A Cl atom (bonded to W; accepting an H bond from O; one of 5 alike) of intact adsorbed WCl6 on amorphous HfO2 with 6.7 OH groups/nm² (coverage 0.84 per nm²) was studied in PBEsol ΔSCF on r2SCAN+rVV10 geometries (remark: not checked against measurements; one small patch, and a learned potential made the glass; at best metastable, as a reacted form is lower; a bond of the surface opens), where its Cl 2p3/2 BE shift (reference: Cl attached to W in WCl6 vapor) equals -2.99 eV.
A Cl atom (in Cl3Ti; bonded to Ti, and to Ga of the surface; one of 2 alike) of the adsorbed product of the step TiCl4 → TiCl3* + Cl* on bare (010)-oriented β-Ga2O3 surface (coverage 0.73 per nm²) was studied in PBEsol ΔSCF on r2SCAN+rVV10 geometries (remark: not checked against measurements; the surface is metastable, as it has a lower form; the product may have lower forms), where its Cl 2p3/2 BE shift (reference: Cl attached to Ti in TiCl4 vapor) equals -0.89 eV.
A Cl atom (bonded to W; one of 2 alike) of intact adsorbed WCl6 on bare Rh(111) (coverage 1.01 per nm²) was studied in RPBE ΔSCF on r2SCAN+rVV10 geometries (remark: not checked against measurements; at best metastable, as a reacted form is lower; a charge-transfer final state, so the main line may lie higher), where its Cl 2p3/2 BE shift (after adding the work function of the surface without adsorbates, reference: Cl attached to W in WCl6 vapor) equals -3.05 eV.
Within HSE06 ΔSCF on r2SCAN+rVV10 geometries, a Cl atom (bonded to 2 Zn of the surface) of reacted AlCl3 (split into AlCl2 (on F and O) and Cl (on Zn)) on fluorinated wurtzite-phase ZnO(10-10) carrying 11.9 F/nm² (coverage 0.75 per nm²) (remark: not checked against measurements; the surface is metastable, as it has a lower form; other products may be lower) is found to have a Cl 2p3/2 BE shift (reference: Cl attached to Al in AlCl3 vapor) of -0.74 eV.
A Cl atom (bonded to Ir of the surface) of reacted MoCl5 (split into Cl4Mo (on Ir and O) and Cl (on Ir)) on Ir(111), with a quarter layer of O in fcc hollows (2×2) (coverage 0.98 per nm²) was studied in PBEsol ΔSCF on r2SCAN+rVV10 geometries (remark: not checked against measurements; other products may be lower), where its Cl 2p3/2 BE shift (after adding the work function of the surface without adsorbates, reference: Cl attached to H in HCl vapor) equals -4.66 eV.
A Cl atom (in Cl4W; bonded to W; accepting 2 H bonds from O; one of 4 alike) of the adsorbed product of the step O-H* + WCl5 → O-WCl4* + HCl on surface-hydroxylated (0001) α-Al2O3 (areal density of bridging OH = 15.3 nm⁻²) (coverage 0.73 per nm²) was studied in r2SCAN ΔSCF on r2SCAN+rVV10 geometries (remark: not checked against measurements; the product may have lower forms), where its Cl 2p3/2 BE shift (reference: Cl attached to H in HCl vapor) equals -4.07 eV, its initial-state component of the Cl 2p3/2 binding energy shift with respect to Cl bound to H in gaseous HCl equals -1.53 eV and its electronic relaxation part of the chlorine 2p3/2 XPS shift, referenced to Cl attached to H in HCl vapour equals -2.54 eV.
A Cl atom (bonded to Si) of intact adsorbed SiMeCl3 on uncovered (0001) face of ruthenium (coverage 0.99 per nm²) was studied in RPBE ΔSCF on r2SCAN+rVV10 geometries (remark: not checked against measurements; at best metastable, as a reacted form is lower; the hole is probably overscreened in this small cell; a charge-transfer final state, so the main line may lie higher), where its core-level Cl 2p3/2 binding-energy shift (relative to Cl bonded to Si in gaseous SiMeCl3, after adding the adsorbate-free surface's work function) equals -0.72 eV.
A Cl atom (bonded to Ge of the surface) of reacted ClF3 (split into Cl (on Ge) and 3 × F (on Si)) on clean Si0.5Ge0.5(100)-p(2×2) with buckled dimers (coverage 0.82 per nm²) was studied in HSE06 ΔSCF on r2SCAN+rVV10 geometries (remark: not checked against measurements; one random arrangement of the alloy; other products may be lower), where its Cl 2p3/2 CLS relative to Cl coordinated to 3 F in an isolated ClF3 molecule equals -9.93 eV.
A Cl atom (in Cl2Ti; bonded to Ti, and to 2 Ta of the surface; one of 2 alike) of the adsorbed product of the step TiCl3* → TiCl2* + Cl* (earlier: TiCl4 dissociates at its bond to Cl) on bare Ta(110) (coverage 0.81 per nm²) was studied in RPBE ΔSCF on r2SCAN+rVV10 geometries (remark: not checked against measurements; may be in another magnetic state; the product may have lower forms), where its Cl 2p3/2 BE shift (after adding the work function of the surface without adsorbates, reference: Cl attached to Ti in TiCl4 vapor) equals -1.57 eV.
A Cl atom (bonded to Zr of the surface; one of 2 alike) of reacted PCl3 (split into ClP (on O) and 2 × Cl (on Zr)) on (-111)-oriented monoclinic ZrO2 after surface hydroxylation (4.5 × 10¹⁴ OH/cm² in bridging sites) (coverage 0.75 per nm²) was studied in PBEsol ΔSCF on r2SCAN+rVV10 geometries (remark: not checked against measurements; other products may be lower), where its Cl 2p3/2 BE shift (reference: Cl attached to P in PCl3 vapor) equals -4.17 eV.
Within PBEsol ΔSCF on r2SCAN+rVV10 geometries, a Cl atom (bonded to Ta; Cl-Ta 2.23 Å) of intact adsorbed TaCl5 on F/Si(100)-(2×1) (1 ML, one F per dimer atom) (coverage 0.85 per nm²) (remark: not checked against measurements; less sure, as electrons probably drifted into a level that the hole pulls down) is found to have a Cl 2p3/2 chemical shift referenced to gas-phase TaCl5, mean of 5 Cl bonded to Ta of -0.34 eV.
Within HSE06 ΔSCF on r2SCAN+rVV10 geometries, a Cl atom (in BCl2; bonded to B; one of 2 alike) of reacted BCl3 (split into BCl2F (with F from the slab, with no bond to the surface) and Cl (on Al)) on AlN(10-10), with one F on each top Al and one H on each top N (coverage 1.08 per nm²) (remark: not checked against measurements; other products may be lower) is found to have a Cl 2p3/2 BE shift (reference: Cl attached to B in BCl3 vapor) of -0.44 eV.
Within PBEsol ΔSCF on r2SCAN+rVV10 geometries, a Cl atom (bonded to Ta; 4.2 Å above the adsorbate-free surface's top heavy atom) of intact adsorbed TaCl5 on clean (101)-oriented anatase-type TiO2 surface (coverage 0.86 per nm²) (remark: not checked against measurements) is found to have a Cl 2p3/2 chemical shift referenced to gas-phase TaCl5, mean of 5 Cl bonded to Ta of -2.14 eV.
A Cl atom (in Cl3Ti; bonded to Ti; accepting an H bond from S; one of 3 alike) of the adsorbed product of the step S-H* + TiCl4 → S-TiCl3* + HCl on Ge(100)-(2×1), with one SH and one H on each dimer, and every SH on the same side of the row (coverage 0.78 per nm²) was studied in PBEsol ΔSCF on r2SCAN+rVV10 geometries (remark: not checked against measurements; the product may have lower forms; less sure, as electrons probably drifted into a level that the hole pulls down), where its Cl 2p3/2 BE shift (reference: Cl attached to Ti in TiCl4 vapor) equals -1.94 eV.
A Cl atom (bonded to Ta; Cl-Ta 2.33 Å; one of 4 alike) of intact adsorbed TaCl5 on amorphous SiO2 with 4.1 OH per nm² (coverage 0.69 per nm²) was studied in r2SCAN ΔSCF on r2SCAN+rVV10 geometries (remark: not checked against measurements; one small patch, and a learned potential made the glass; the surface is metastable, as it has a lower form), where its Cl 2p3/2 chemical shift referenced to gas-phase TaCl5, mean of 5 Cl bonded to Ta equals -1.45 eV, its initial-state term of the Cl 2p3/2 core-level binding-energy shift relative to Cl with an Ta neighbour in gaseous TaCl5, averaged over 5 such atoms equals -0.80 eV and its final-state component of the Cl 2p3/2 core-level shift (CLS) vs. Cl bonded to Ta in gas-phase TaCl5, mean of 5 such atoms equals -0.65 eV.
Within r2SCAN ΔSCF on r2SCAN+rVV10 geometries, a Cl atom (in ClH2Si; bonded to Si; accepting an H bond from O) of reacted SiH2Cl2 (split into ClH2Si (on O) and Cl (on Ta)) on amorphous Ta2O5 with 4.7 OH per nm² (coverage 0.79 per nm²) (remark: not checked against measurements; one small patch, and a learned potential made the glass; the surface is metastable, as it has a lower form; other products may be lower) is found to have a Cl 2p3/2 BE shift (reference: Cl attached to Si in SiH2Cl2 vapor) of -1.74 eV, an initial-state component of the Cl 2p3/2 binding energy shift with respect to Cl bound to Si in gaseous SiH2Cl2 of -0.54 eV and an electronic relaxation part of the chlorine 2p3/2 XPS shift, referenced to Cl attached to Si in SiH2Cl2 vapour of -1.20 eV.
A Cl atom (bonded to Mo) of intact adsorbed MoCl5 on bare, unpassivated (001) surface of the C54 polymorph of TiSi2 (coverage 0.64 per nm²) was studied in RPBE ΔSCF on r2SCAN+rVV10 geometries (remark: not checked against measurements; the thin slab distorts; the surface is metastable, as it has a lower form; at best metastable, as a reacted form is lower; a charge-transfer final state, so the main line may lie higher), where its Cl 2p3/2 BE shift (after adding the work function of the surface without adsorbates, reference: Cl attached to H in HCl vapor) equals -6.56 eV.
Within PBEsol ΔSCF on r2SCAN+rVV10 geometries, a Cl atom (bonded to Si of the surface; one of 2 alike) of reacted PCl3 (split into P (on Co and Si), 2 × Cl (on Si) and Cl (on Co and Si)) on clean CoSi2(111) surface with Si–Co–Si trilayer termination (coverage 0.91 per nm²) (remark: not checked against measurements; other products may be lower) is found to have a Cl 2p3/2 BE shift (after adding the work function of the surface without adsorbates, reference: Cl attached to P in PCl3 vapor) of -2.78 eV.
Within r2SCAN ΔSCF on r2SCAN+rVV10 geometries, a Cl atom (in Cl3Si; bonded to Si, and to Ga of the surface) of reacted SiCl4 (split into Cl3Si (on Ga and N) and Cl (on Ga)) on clean (10-10)-oriented GaN surface (coverage 1.01 per nm²) (remark: not checked against measurements; other products may be lower) is found to have a Cl 2p3/2 BE shift (reference: Cl attached to Si in SiCl4 vapor) of -1.28 eV, an initial-state component of the Cl 2p3/2 binding energy shift with respect to Cl bound to Si in gaseous SiCl4 of 0.50 eV and an electronic relaxation part of the chlorine 2p3/2 XPS shift, referenced to Cl attached to Si in SiCl4 vapour of -1.78 eV.